Simulation summary

With r2SCAN, with a core hole, we obtain for arsenopyrite-type FeAsTe (element: Te) an average Te 3d5/2 binding energy (core-hole method) of 572.68 eV and a maximum Te 3d5/2 BE difference between sites of 0.00 eV.